1. gas-phase dissociative ionization e⁻ + TaCpCl4 → TaCl4⁺ + Cp + 2 e⁻: B2GP-PLYP-D3(BJ)//ωB97X-D3(BJ) (remark: not checked against measurements) Eth (thermochemical, 0 K) 10.23 eV